[r2SCAN with semicore states] amorphous InGaZnO4 of low density (4.75 g/cm³), In atom (bonded to 5 O at 1.97 to 2.47 Å), defect-free, quenched sample 1 (remark: such values missed their lab check, which had only other elements; a learned potential made the glass): QCC C_Q for In-115 = -400 MHz